Computed values

Within PBEsol ΔSCF on r²SCAN+rVV10 geometries, a C atom (in a molecule with no bond to the surface; bonded to 2 H, O and C; one of 4 alike) of intact adsorbed Si(OEt)4 on α-cristobalite SiO2(101) with 4.9 single silanols per nm² (coverage 0.61 per nm²) (remark: not checked against measurements) is found to have a core-level C 1s binding-energy shift (relative to C bonded to 2 H, O and C in gaseous Si(OEt)4) of 0.41 eV.